| Compound | Symmetry | Case | Method | Longitudinal modulus, as AMSET was given it [GPa] |
|---|---|---|---|---|
| ScInSe2 | R-3m, #166 | temperature: 600, bands: hse06, carriers: electrons, doping: 19 | strained cells' stresses (r2SCAN+rVV10) | 86 |
| ZnBe4S5 | I-4, #82 | temperature: 300, bands: hse06, carriers: holes, doping: 19 | strained cells' stresses (r2SCAN) | 174 |
| NbS2Cl2 | C2/m, #12 | temperature: 300, bands: hse06, carriers: electrons, doping: 19 | strained cells' stresses (r2SCAN+rVV10) | 56 |
| KGaSbH | Pmn21, #31 | temperature: 300, bands: hse06, carriers: electrons, doping: 19 | strained cells' stresses (r2SCAN) | 47 |
| LiSrN | P42/mmc, #131 | temperature: 300, bands: hse06, carriers: holes, doping: 19 | strained cells' stresses (r2SCAN+rVV10) | 98 |
| BaPtPH | P213 | temperature: 300, carriers: holes, doping: 19 | DFT (r2SCAN) | 121 |
| TeO2 | P21/c | temperature: 300, bands: hse06, carriers: holes, doping: 19 | strained cells' stresses (r2SCAN) | 48 |
| LiNbCl6 | R-3 | temperature: 300, bands: hse06, carriers: holes, doping: 19 | strained cells' stresses (r2SCAN+rVV10) | 40 |